Compound	Space group	Method	Unscreened plasma energy of free electrons [eV]	Least unscreened plasma energy over polarisations [eV]	Plasmonic quality −ε1/ε2 at 633 nm	Sunlight absorbed by an opaque piece [%]	Daylight through a 10 nm film [%]	Width of hyperbolic range [eV]
FePd	P4/nmm	DFT (r2SCAN)	6.13	5.36	0.32	34	22	0.00